Computed values

When the reaction MoOF4* → MoOF3* + F* on Mo(110) precovered with 3.6 C2H5 per nm² (1.12 nm² cell) is calculated with harmonic transition-state theory on RPBE//rev-vdW-DF2 (remark: the barrier may be too high, as the path starts above the reactants' lowest state; may be too fast, as any rise to the separated fragments isn't counted), the log10 of the reactive uptake coefficient at 300 °C, excluding site blocking by the layer is 0.0. We ran harmonic transition-state theory on r2SCAN+rVV10//rev-vdW-DF2 on the decomposition of (CH3)3CNH2* into CH3C(CH2)(CH3)NH2* and H* over Rh(111) with MeCp preadsorbed at 1.9 × 10¹⁴ cm⁻² (surface cell area 1.57 nm²) (remark: the same calculation in rev-vdW-DF2 missed its lab check on clean surfaces' barriers; any barrier to entering the layer is left out; the slab's lower magnetic state isn't used; may be too fast, as any rise to the separated fragments isn't counted) and found that its log10 of the reactive uptake coefficient at 300 °C, excluding site blocking by the layer is 0.0. When BH3* → BH2* + H* on Ru(0001) precovered with 23.6 B/nm² (surface cell area 1.02 nm²) is calculated with harmonic transition-state theory on r2SCAN+rVV10//rev-vdW-DF2 (remark: the same calculation in rev-vdW-DF2 missed its lab check on clean surfaces' barriers; the layer has a lower arrangement that the search missed; the saddle has no imaginary mode on a rigid slab; counts from the reactant's rearranged layer; the top may be too high, as its layer is in a higher form than the reactant's; the search may have missed a lower arrangement of the layer), the common logarithm of the reaction probability per molecule striking the surface from the gas at 300 °C is 0.0. We ran harmonic transition-state theory on rev-vdW-DF2 on the decomposition of adsorbed SiH4 to adsorbed SiH3 and adsorbed H on silicon-terminated C54 TiSi2(111) with 15.4 preadsorbed fluorine atoms per square nanometer (surface cell area 1.36 nm²) (remark: this method missed its lab check on clean surfaces' barriers; the layer has a lower arrangement that the search missed; the surface itself rearranges; counts from the reactant's rearranged layer; may include a further rebuilding of the surface; the barrier may be too low, as DFT didn't follow the whole path) and found that its log10 of the reactive uptake coefficient at 300 °C, excluding site blocking by the layer is -12.9. When the reaction Al(CH3)2Cl* → Al(CH3)2* + Cl* on Al-terminated Al3Ti(110) precovered with 10.0 Cl per nm² (surface cell area 1.4 nm²) is calculated with harmonic transition-state theory on RPBE//rev-vdW-DF2 (remark: the surface itself rearranges; counts from the reactant's rearranged layer; may include a further rebuilding of the surface; may be too fast, as any rise to the separated fragments isn't counted), the log10 of the reactive uptake coefficient at 300 °C, excluding site blocking by the layer is -49.6. When the reaction HCHO* → HCO* + H* on Ir(111) precovered with 1.9 (EtCp) per nm² (1.61 nm² cell) is calculated with harmonic transition-state theory on RPBE//rev-vdW-DF2 (remark: any barrier to entering the layer is left out; the saddle is mainly another motion than the bond's breaking), the log10 of the reactive uptake coefficient at 300 °C, excluding site blocking by the layer is -6.3. When the reaction Co(CO)3(NO)* → Co(CO)3* + NO* on Si-terminated CoSi2(111) precovered with 5.4 CH3 per nm² (1.12 nm² cell) is calculated with harmonic transition-state theory on rev-vdW-DF2 (remark: this method missed its lab check on clean surfaces' barriers; the surface itself rearranges; any barrier to entering the layer is left out; may be too fast, as any rise to the separated fragments isn't counted), the log10 of the reactive uptake coefficient at 300 °C, excluding site blocking by the layer is -0.7.